DFT results

Formula, Symmetry, Method, Interband ε2 at 0.5 eV, Interband ε2 at 0.75 eV, Interband ε2 at 1 eV, Interband ε2 at 1.25 eV, Interband ε2 at 1.5 eV, Interband ε2 at 2 eV
orthorhombic LaZn2GaGe, Imm2, r2SCAN, 90, 41, 40, 38, 29, 24